DFT results

| compound | space group | case | functional | remark | result | measured |
|---|---|---|---|---|---|---|
| Sc5In6 | Immm | - | DFT (PBEsol) | - | ρ$_{calc}$ 6.10 g cm⁻³; energy relative to the most stable decomposition products 64 meV atom⁻¹; electronic density of states at the Fermi level N(E$_{F}$) 0.80 per eV per atom | - |
| Zr$_{3}$N$_{2}$ | R-3c, #167 | (01-12) surface | DFT (r2SCAN) | - | adsorption energy of the undissociated H$_{2}$O molecule with the r²SCAN meta-GGA -1.00 eV | - |
| MgHg$_{2}$Se$_{3}$ | Imm2, #44 | - | DFT (r2SCAN) | - | ρ$_{calc}$ 6.46 g cm⁻³; energy relative to the most stable decomposition products 17 meV atom⁻¹; cohesive energy E$_{c}$ 2.35 eV per atom | - |
| ordered Mg$_{0.25}$Hg$_{0.75}$S | P-43m, #215 | $\mathrm{O_{i}}$ | the study of a defect in DD-RSH-CAM (with r2SCAN+rVV10's lattice and size correction) | - | DD-RSH-CAM donor transition level below the conduction band minimum 0.86 eV; min(E$_{T}$ − E$_{V}$, E$_{C}$ − E$_{T}$) for the deepest defect level in DD-RSH-CAM 0.84 eV | - |
| Ruddlesden-Popper Sr2TiO4 | I4/mmm | - | r2SCAN (on a learned potential's structures, which DFT didn't relax again where its forces were small, with any size correction from that potential's own relaxations) | here with no correction for the supercell's size | migration energy E$_{m}$ of Cu_i along the easiest route 0.45 eV | - |
| Nd2O2(O2) | C2/m | (11-1) surface | band alignment (HSE06, as a correction to r2SCAN) | 4f levels left out | HSE06 conduction band offset relative to GaAs 2.77 eV; valence-band discontinuity ΔE$_{v}$ seen by holes from GaAs (HSE06 hybrid functional) 1.04 eV; limiting energy barrier from GaAs at the lowest-energy facet with the HSE06 hybrid functional 1.04 eV | - |
| Lu$_{3}$Pt$_{4}$ | R-3, #148 | - | r2SCAN+rVV10 | - | magnetization M 0.0 μB/atom | - |
| ordered TiGe$_{0.5}$Si$_{1.5}$ | C222$_{1}$, #20 | (131) surface | the study of adsorption in BEEF-vdW (on RPBE's structures) | - | σ$_{BEEF}$-vdW(ΔE$_{ads}$(O)) 0.26 eV | - |
| Ag16Hg7MnSn8Se8S24 | Cm | - | hybrid DFT (HSE06) | - | calculated VBM–CBM gap 0.9 eV | - |
| ZrPtZn$_{5}$ | P4/mmm, #123 | neutral $\mathrm{Vac_{Zr}}$ | DFT (r2SCAN) | - | net moment change per monovacancy (ΔM$_{vac}$) 0.00 μ_B | - |
| Ba2Cu2ZrS5 | C2/m | - | HSE06+D3 | - | magnetization M 0.0 μB/atom | - |
| Ba$_{2}$Ca$_{2}$Bi$_{3}$ | C2/m, #12 | (10-1) surface | DFT (r2SCAN) | - | adsorption energy of the undissociated N$_{2}$ molecule with the r²SCAN meta-GGA -0.25 eV | - |
| Co$_{3}$Sn$_{7}$ | Im-3m, #229 | - | DFT (r2SCAN) | - | shear modulus G 48 GPa; modulus of elasticity 125 GPa | - |
| GeSi$_{2}$O$_{6}$ | C2/c, #15 | - | hybrid DFT (HSE06) | - | calculated VBM–CBM gap 6.7 eV | - |
| BaTiGe3O9 | P-6c2 | (10-10) surface | DFT (r2SCAN) | may be polar | surface formation energy 1.2 J m-2 | - |
| edgarbaileyite (Hg$_{6}$Si$_{2}$O$_{7}$) | - | - | DFT (r2SCAN) | - | ρ$_{calc}$ 8.90 g cm⁻³; energy relative to the most stable decomposition products -37 meV atom⁻¹; cohesive energy E$_{c}$ 3.54 eV per atom | density 9.4 g/cm³ (edgarbaileyite, directly measured) |
| wurtzite gallium(III) nitride | P6$_{3}$mc, #186 | - | DFT (r2SCAN) | - | ρ$_{calc}$ 6.09 g cm⁻³; energy relative to the most stable decomposition products -625 meV atom⁻¹; cohesive energy E$_{c}$ 4.44 eV per atom | density 6.1 g/cm³ (hexagonal, 293 K), cohesive energy 4.48 eV per atom (wurtzite) |
| Ru$_{4}$AlGe$_{3}$ | R3, #146 | - | RPBE | −0.14 eV on another face | adsorption energy of atomic nitrogen at the GGA-RPBE level 0.35 eV | - |
| ZrSn4O10 | P-1 | - | py-sc-fermi, on r2SCAN's energies with HSE06's band edges | - | Fermi energy E$_{F}$ above the valence band maximum at room temperature 1.15 eV; base-10 logarithm of the hole carrier concentration per cubic centimeter at room temperature 0.40; log₁₀(N$_{A}$/cm⁻³) for all dissolved acceptor atoms 15.9 | - |
| NeY$_{4}$Hf$_{4}$N$_{7}$ | R3m, #160 | treated as non-magnetic | DFT (r2SCAN) | - | average volume per atom 14 Å^3/atom | - |
| ordered Ag$_{2}$Te$_{0.5}$S$_{2.5}$ | P-1, #2 | - | r2SCANh | - | calculated smallest direct gap 1.91 eV; calculated energy gap including spin-orbit interaction 1.65 eV; ρ$_{calc}$ 4.71 g cm⁻³; energy relative to the most stable decomposition products 102 meV atom⁻¹ | - |
| L10 CuAu | - | (101) surface | r2SCAN+rVV10 | - | surface formation energy 1.4 J m-2 | - |
| Y$_{2}$Si$_{3}$O$_{3}$N$_{4}$ | P2$_{1}$, #4 | - | G0W0@r2SCAN, before the exciton | - | calculated G₀W₀ quasiparticle gap (excitonic effects neglected) 5.34 eV | - |
| PtZnSn | F-43m, #216 | - | DFT (r2SCAN) | - | shear modulus G 26 GPa; modulus of elasticity 72 GPa | - |
| Ta$_{4}$N$_{5}$ | I4/m, #87 | - | DFT (r2SCAN) | - | elongation of the equilibrium crystal shape 1; flatness of the minimum-surface-energy crystal shape 1.02; percentage of total facet area from the dominant form in the equilibrium morphology 60.5 %; area-averaged γ of the equilibrium crystal shape (ECS) 1.60 J m-2; formation energy at a particle size of 5 nm -1.108 eV per atom; equilibrium morphology sphericity 0.83 | - |
| TlAs | P4/nmm, #129 | (110) surface | r2SCAN+rVV10 | perhaps lowered by a distortion | surface formation energy 0.3 J m-2 | - |
| Sr2Si5N8 | Pmn21 | - | r2SCANh | - | magnetization M 0.0 μB/atom | - |
| AgHg2InS4 | I-42m | (001) surface | r2SCAN+rVV10 | - | IP 5.7 eV | - |
| VCrGeC | P-3m1, #164 | treated as non-magnetic | DFT (r2SCAN) | - | ρ$_{calc}$ 6.85 g cm⁻³; cohesive energy E$_{c}$ 5.14 eV per atom; electronic density of states at the Fermi level N(E$_{F}$) 0.812 per eV per atom | - |
| Ag(C$_{4}$H$_{6}$N$_{2}$S)(NO$_{3}$) | P2$_{1}$, #4 | - | r2SCAN+rVV10 | - | stabilisation energy of the self-trapped hole relative to the delocalised hole 0.264 eV; STH level depth 0.72 eV | - |
| Hf3ZrN4 | P63/mmc | interstitial Co | DFT (r2SCAN) | - | binding energy of a single interstitial Co atom -5.87 eV; excess volume of the cell with one added Co atom over the pristine cell 16.9 Å^3; Co-induced change in net cell magnetic moment (one atom added) 0.00 μ_B | - |
| ordered Cd$_{0.8}$Zn$_{0.2}$Te | R3m, #160 | - | NEVPT2 | - | Co²⁺ ⁴A_2 → ⁴T_1(F) transition energy 0.582 eV; Co²⁺ ⁴T_1(P) band position 2.21 eV | - |